Calculated properties

[HSE06 hybrid DFT] La2Au3ZnGa4 in P-4m2, Ge-for-Ga substitution (Ge_Ga) (site 1 of 3), 1 in every 16 substituted: electronic density of states near the Fermi level (within about 0.4 eV) = 0.363 states/eV per atom
[HSEsol] TaNb2MoC2 in P3m1, Sn-for-Ta substitution (Sn_Ta), 1 in every 4 substituted: electronic density of states near the Fermi level (within about 0.4 eV) = 0.260 states/eV per atom
[WC] Sr2Cu3Ga4Ge in P-4m2, Si-for-Ga substitution (Si_Ga) (site 1 of 3), x_Si = 25%: electronic density of states near the Fermi level (within about 0.4 eV) = 0.335 states/eV per atom
[rev-vdW-DF2] AgCu19 in P-1, neutral Cu vacancy (V_Cu) (site 9 of 10), calculated in a cell of 40 atoms: electronic density of states near the Fermi level (within about 0.4 eV) = 0.298 states/eV per atom
[GGA-PBEsol] MnFePtNi in Imm2, Au-for-Ni substitution (Au_Ni), 1 in every 8 substituted: electronic density of states near the Fermi level (within about 0.4 eV) = 1.282 states/eV per atom, near-E_F spin polarization = -1.52 %, net spin magnetic moment per cell = 1.799 μB, maximum site-projected spin moment = 2.974 μB
[rev-vdW-DF2] HfTaTi2Se8 in C2/m: electronic density of states near the Fermi level (within about 0.4 eV) = 0.435 states/eV per atom
[r2SCAN+SOC] La2Ir2Au in P2/m: electronic density of states near the Fermi level (within about 0.4 eV) = 0.578 states/eV per atom
[r2SCAN+rVV10] IrGe4 in P3121, Au-for-Ir substitution (Au_Ir), 1 in every 6 substituted: electronic density of states near the Fermi level (within about 0.4 eV) = 0.195 states/eV per atom
[r2SCAN+rVV10+SOC] CaCu2O3 in Pmmn: electronic density of states near the Fermi level (within about 0.4 eV) = 0.275 states/eV per atom
[r2SCAN+SOC] LaPtPdIn in R3m: electronic density of states near the Fermi level (within about 0.4 eV) = 0.476 states/eV per atom
[r2SCAN meta-GGA] SrRhGe2Si in I4mm, neutral Rh self-interstitial (Rh_i), calculated in a cell of 25 atoms: electronic density of states near the Fermi level (within about 0.4 eV) = 0.385 states/eV per atom
[SG4] YRh2Sn in P4/mmm: electronic density of states near the Fermi level (within about 0.4 eV) = 0.602 states/eV per atom